Calculated properties

r2SCAN+rVV10 predicts that the band of the Si-O stretch of OH bonded to Si (mixed with the bend of OH bonded to Si; motion of the slab's own bonds; the higher in wavenumber of 2 such; one mode per cell) at the reacting site before the step O-SiMe3* + SiH2(NEt2)2 → O-SiH2(NEt2)* + SiMe3(NEt2) (earlier: SiMe3(NMe2) binds at O-H and loses NMe2 as HNMe2) on alpha-cristobalite SiO2 (101) surface carrying 4.9 × 10¹⁴ single silanols/cm² (cell area 1.6 nm²) has a ⟨d⟩ of the stretching bonds of 1.630 angstrom, an interatomic force constant along the bond axis, from the Cartesian Hessian of 26.3 eV/Å² and a contribution of the assigned motion to the band of 51 %.
r2SCAN+rVV10 gives the band of the antisymmetric Si-C stretch of CH3 bonded to Mo and Si (one mode per cell) at the reacting site after the step SiHMe3 → SiMe3* + H* on bare Mo(110) (1.1 nm² cell) (remark: the product may have lower forms) a ⟨d⟩ of the stretching bonds of 1.917 angstrom and an interatomic force constant along the bond axis, from the Cartesian Hessian of 10.1 eV/Å².
rev-vdW-DF2 predicts that the band of the antisymmetric Hf-N stretch of N bonded to two C and Hf (mixed with the N-C stretch of CH2 bonded to C and N; one mode per cell) at the reacting site after the step Ge-H* + Hf(NEtMe)4 → Ge-Hf(NEtMe)3* + HNEtMe on hydrogen-terminated germanium (100)-(2×1) with one hydrogen atom at each end of every dimer (cell area 1.3 nm²) (remark: the product may have lower forms) has a ⟨d⟩ of the stretching bonds of 2.015 angstrom.
r2SCAN+rVV10 predicts that the band of the antisymmetric C-H stretch of CH3 bonded to Al (4 modes per cell) at the reacting site before the step O-H* + O-AlMe2* → (O)2AlMe* + CH4 (earlier: AlMe3 monomer binds at O-H and loses Me as CH4) on amorphous InGaZnO4 with 6.9 OH/nm² (cell area 1.2 nm²) (remark: one small patch, and a learned potential made the glass) has a ⟨d⟩ of the stretching bonds of 1.097 angstrom.
r2SCAN+rVV10 predicts that the band of the Ru-O stretch of O bonded to Mo and Ru (the lower in wavenumber of 2 such; one mode per cell) at the reacting site before the step MoO2Cl* → MoO2* + Cl* (earlier: MoO2Cl2 dissociates at its bond to Cl) on pristine Ru(0001) (cell area 1.0 nm²) has a ⟨d⟩ of the stretching bonds of 2.086 angstrom and an interatomic force constant along the bond axis, from the Cartesian Hessian of 6.5 eV/Å².
DFT-PBEsol gives the band of the symmetric Si-H stretch of SiH3 bonded to Si (one mode per cell) at the reacting site after the step Si2H6(g) → SiH3* + SiH3* (at two bonded surface atoms (bare Si and bare Ge)) on otherwise H-covered Si(110) (1.3 nm² cell) (remark: the product may have lower forms) a ⟨d⟩ of the stretching bonds of 1.503 angstrom.
DFT-PBEsol gives the band of the Si-N stretch of NH bonded to Hf and Si (mixed with the motion of the slab's own bonds; twist of NH2 bonded to Hf and Si; 2 modes per cell) at the reacting site before the step N-Hf(NH2)(NMe2)2* + NH3 → N-Hf(NH2)2(NMe2)* + HNMe2 (earlier: Hf(NMe2)4 binds at N-H and loses NMe2 as HNMe2, then NH3 replaces the grafted group's NMe2 with NH2, releasing HNMe2) on β-Si3N4(0001) with 6.0 NH2/nm² and 6.0 NH/nm² (cell area 1.5 nm²) a ⟨d⟩ of the stretching bonds of 1.708 angstrom.
DFT-PBEsol predicts that the band of the symmetric C-H stretch of CH3 bonded to N (6 modes per cell) at the reacting site after the step Hf(NMe2)4 → Hf(NMe2)3* + NMe2* on bare AlN(10-10) (0.9 nm² cell) (remark: the product may have lower forms) has a ⟨d⟩ of the stretching bonds of 1.112 angstrom.
DFT-PBEsol predicts that the band of the C-H stretch of CH bonded to two C and Ru (5 modes per cell) at the reacting site after the step O-H* + RuCp2 → O-Ru(C5H5)* + CpH on hydroxylated m-HfO2(-111) with 2.3 terminal and 2.3 bridging OH groups per nm² (cell area 1.3 nm²) (remark: the product may have lower forms) has a ⟨d⟩ of the stretching bonds of 1.093 angstrom.